Sr3Ni2Zn4 (C2/m) by r2SCAN => field gradient Vzz (Ni) 1.42 ×10²¹ V/m², field gradient's asymmetry (Ni) 0.72, quadrupole coupling size (Ni) 5.57 MHz, highest NQR line (Ni) 3.01 MHz
ordered Hf0.25Ti0.75Mn (P4/mmm) by r2SCAN => field gradient Vzz (Hf) -7.29 ×10²¹ V/m², field gradient's asymmetry (Hf) 0.00, quadrupole coupling size (Hf) 594 MHz, highest NQR line (Hf) 127 MHz, field gradient Vzz (Mn) -0.45 ×10²¹ V/m², field gradient's asymmetry (Mn) 0.47
MgNb2Pd9 (P4/mmm) by r2SCAN => field gradient Vzz (Mg) 0.16 ×10²¹ V/m², field gradient's asymmetry (Mg) 0.00, quadrupole coupling size (Mg) 0.777 MHz, highest NQR line (Mg) 0.233 MHz, field gradient Vzz (Nb) 1.12 ×10²¹ V/m², field gradient's asymmetry (Nb) 0.00
La2MnO5 (P2_1/c) by r2SCAN+U => field gradient Vzz (Mn) 4.84 ×10²¹ V/m², field gradient's asymmetry (Mn) 0.14, quadrupole coupling size (Mn) 38.6 MHz, highest NQR line (Mn) 11.5 MHz
BaCa2Ti2H14 (I4/mmm) by r2SCAN => field gradient Vzz (Ba) 3.68 ×10²¹ V/m², field gradient's asymmetry (Ba) 0.00, quadrupole coupling size (Ba) 21.0 MHz, highest NQR line (Ba) 10.5 MHz, field gradient Vzz (Ca) -0.27 ×10²¹ V/m², field gradient's asymmetry (Ca) 0.00
K2PaUS6 (P4/mmm) by r2SCAN+rVV10 => field gradient Vzz (K) 0.066 ×10²¹ V/m², field gradient's asymmetry (K) 0.96, quadrupole coupling size (K) 0.097 MHz, highest NQR line (K) 0.055 MHz
YAg6Zn6 (Immm) by r2SCAN => field gradient Vzz (Y) -1.88 ×10²¹ V/m², field gradient's asymmetry (Y) 0.06
PtZnIn4 (P4/mmm) by r2SCAN => field gradient Vzz (In) 5.54 ×10²¹ V/m², field gradient's asymmetry (In) 0.90, quadrupole coupling size (In) 103 MHz, highest NQR line (In) 16.1 MHz
Hf4RuCu (P4/mmm) by r2SCAN => field gradient Vzz (Ru) 1.12 ×10²¹ V/m², field gradient's asymmetry (Ru) 0.00, quadrupole coupling size (Ru) 12.5 MHz, highest NQR line (Ru) 3.74 MHz, field gradient Vzz (Cu) -3.60 ×10²¹ V/m², field gradient's asymmetry (Cu) 0.00
CaMgF4 (P4/nbm) by r2SCAN => field gradient Vzz (Ca) 0.74 ×10²¹ V/m², field gradient's asymmetry (Ca) 0.00, quadrupole coupling size (Ca) 0.728 MHz, highest NQR line (Ca) 0.156 MHz, field gradient Vzz (Mg) -1.33 ×10²¹ V/m², field gradient's asymmetry (Mg) 0.00
CaAu3Al2 (Pnma) by r2SCAN => field gradient Vzz (Ca) 2.47 ×10²¹ V/m², field gradient's asymmetry (Ca) 0.53, quadrupole coupling size (Ca) 2.44 MHz, highest NQR line (Ca) 0.507 MHz, field gradient Vzz (Al) 1.32 ×10²¹ V/m², field gradient's asymmetry (Al) 0.80
MoPd2Cu (P4/mmm) by r2SCAN => field gradient Vzz (Mo) 0.15 ×10²¹ V/m², field gradient's asymmetry (Mo) 0.00, quadrupole coupling size (Mo) 0.079 MHz, highest NQR line (Mo) 0.024 MHz, field gradient Vzz (Pd) 0.72 ×10²¹ V/m², field gradient's asymmetry (Pd) 0.00
Zr4Ru5Al (P4/mmm) by r2SCAN => field gradient Vzz (Al) -1.40 ×10²¹ V/m², field gradient's asymmetry (Al) 0.00, quadrupole coupling size (Al) 4.98 MHz, highest NQR line (Al) 1.49 MHz
Pd3Au2In2 (C2/m) by r2SCAN => field gradient Vzz (In) 4.76 ×10²¹ V/m², field gradient's asymmetry (In) 0.18, quadrupole coupling size (In) 88.9 MHz, highest NQR line (In) 14.8 MHz
La5Sn2Se2 (Cmce) by r2SCAN+rVV10 => field gradient Vzz (Sn) 13.1 ×10²¹ V/m², field gradient's asymmetry (Sn) 0.38, field gradient Vzz (Se) -4.23 ×10²¹ V/m², field gradient's asymmetry (Se) 0.81
YScGa4 (F-43m) by r2SCAN => field gradient Vzz (Y) 0.00 ×10²¹ V/m², field gradient Vzz (Sc) 0.00 ×10²¹ V/m², field gradient Vzz (Ga) 4.73 ×10²¹ V/m², field gradient's asymmetry (Ga) 0.00, quadrupole coupling size (Ga) 19.6 MHz, highest NQR line (Ga) 9.79 MHz
Sc2PtCuGa4 (Amm2) by r2SCAN => field gradient Vzz (Cu) 2.01 ×10²¹ V/m², field gradient's asymmetry (Cu) 0.14, quadrupole coupling size (Cu) 10.7 MHz, highest NQR line (Cu) 5.36 MHz
Y3Sc3RuTe2 (P-62m) by r2SCAN => field gradient Vzz (Ru) 8.36 ×10²¹ V/m², field gradient's asymmetry (Ru) 0.00, quadrupole coupling size (Ru) 93.0 MHz, highest NQR line (Ru) 27.9 MHz, field gradient Vzz (Te) -9.77 ×10²¹ V/m², field gradient's asymmetry (Te) 0.00
Hf6CoP2 (P-62m) by r2SCAN => field gradient Vzz (Co) 9.25 ×10²¹ V/m², field gradient's asymmetry (Co) 0.00, quadrupole coupling size (Co) 93.9 MHz, highest NQR line (Co) 20.1 MHz, field gradient Vzz (P) -1.20 ×10²¹ V/m², field gradient's asymmetry (P) 0.00
NaCo2AlF8 (P2/m) by r2SCAN+U => field gradient Vzz (Na) 1.62 ×10²¹ V/m², field gradient's asymmetry (Na) 0.98, quadrupole coupling size (Na) 4.06 MHz, highest NQR line (Na) 2.33 MHz, field gradient Vzz (Co) 8.36 ×10²¹ V/m², field gradient's asymmetry (Co) 0.91
Ca4Pd2Ag3 (P-3m1) by r2SCAN => field gradient Vzz (Pd) -6.33 ×10²¹ V/m², field gradient's asymmetry (Pd) 0.00, quadrupole coupling size (Pd) 101 MHz, highest NQR line (Pd) 30.3 MHz
ordered Hf2.5Ti0.5In (I4/mmm) by r2SCAN => field gradient Vzz (Ti) -3.76 ×10²¹ V/m², field gradient's asymmetry (Ti) 0.00, quadrupole coupling size (Ti) 22.4 MHz, highest NQR line (Ti) 4.81 MHz, field gradient Vzz (In) -14.1 ×10²¹ V/m², field gradient's asymmetry (In) 0.00
ErPd2Si2 (I4/mmm) by r2SCAN => field gradient Vzz (Pd) 1.15 ×10²¹ V/m², field gradient's asymmetry (Pd) 0.00, quadrupole coupling size (Pd) 18.3 MHz, highest NQR line (Pd) 5.50 MHz, field gradient Vzz (Si) 0.38 ×10²¹ V/m², field gradient's asymmetry (Si) 0.00
spinel CdCr2Se4 (Fd-3m) by r2SCAN => field gradient Vzz (Cd) 0.00 ×10²¹ V/m², field gradient Vzz (Cr) -1.11 ×10²¹ V/m², field gradient's asymmetry (Cr) 0.00, quadrupole coupling size (Cr) 4.02 MHz, highest NQR line (Cr) 2.01 MHz, field gradient Vzz (Se) 5.60 ×10²¹ V/m²